Calculated properties

According to r2SCAN+rVV10, the band of the antisymmetric C-H stretch of CH2 bonded to C and N (the higher in wavenumber of 2 such; one mode per cell) at the reacting site after the step Hf(NEtMe)4 → Hf(NEtMe)3* + NEtMe* on clean p(2×2)-reconstructed Si(100) surface with asymmetric dimers (cell area 1.2 nm²) (remark: the product may have lower forms) has a mean length of the stretching bonds of 1.097 Å and a Cartesian force constant between the bond's two atoms (along the bond) of 28.4 eV/Å². According to r2SCAN+rVV10, the band of the O-H stretch of OH bonded to Hf (the lower in wavenumber of 2 such; one mode per cell) at the reacting site after the step Hf-O-H* + SiH3(NiPr2) → Hf-O-SiH3* + HNiPr2 (earlier: HfCl4 binds at O-H and loses Cl as HCl, then H2O replaces the grafted group's Cl with OH, releasing HCl (three times)) on OH-terminated α-cristobalite SiO₂(101) with 4.9 single Si-OH groups per nm² (cell area 1.6 nm²) (remark: the product may have lower forms) has a mean length of the stretching bonds of 0.962 Å and a Cartesian force constant between the bond's two atoms (along the bond) of 49.8 eV/Å². According to rev-vdW-DF2, the band of the Si-O stretch of O bonded to two Al and Si (mixed with the skeletal bend at Si bonded to three C and O; one mode per cell) at the reacting site after the step O-H* + SiMe3(NMe2) → O-SiMe3* + HNMe2 on hydroxylated α-Al2O3(0001), with 15.3 bridging OH per nm² (1.4 nm² cell) (remark: the product may have lower forms) has a mean length of the stretching bonds of 1.675 Å. According to r2SCAN+rVV10, the band of the less bonded N-H stretch of hydrogen-bonded NH2 bonded to Si (one mode per cell) at the reacting site after the step N-H* + Hf(NMe2)4 → N-Hf(NMe2)3* + HNMe2 on β-Si₃N₄(0001) with NH₂ and NH coverages of 6.0 and 6.0 nm⁻² (cell area 1.5 nm²) (remark: the product may have lower forms) has a mean length of the stretching bonds of 1.010 Å, a Cartesian force constant between the bond's two atoms (along the bond) of 42.2 eV/Å² and a hydrogen-bond length from H to N of 2.23 Å. According to rev-vdW-DF2, the band of the Si-H stretch of SiH2 bonded to two Ge (the higher in wavenumber of 2 such; one mode per cell) at the reacting site before the step Cl* + H* → HCl(g) (with both atoms from the first of two neighbouring top atoms that aren't dimerised (SiH-Cl and SiH-H); each site atom also has an outer H) on otherwise H-covered Ge(001)-2×1, with its top layer of Si (cell area 2.6 nm²) has a mean length of the stretching bonds of 1.495 Å. At the r2SCAN+rVV10 level, the band of the O-H stretch of OH bonded to two Hf (one mode per cell) at the reacting site before the step O-HfCl3* + H2O → O-HfCl2(OH)* + HCl (earlier: HfCl4 binds at O-H and loses Cl as HCl) on hydroxyl-terminated monoclinic HfO₂(-111) with 2.3 terminal and 2.3 bridged OH per nm² (cell area 1.3 nm²) shows a mean length of the stretching bonds of 0.962 Å and a Cartesian force constant between the bond's two atoms (along the bond) of 48.8 eV/Å².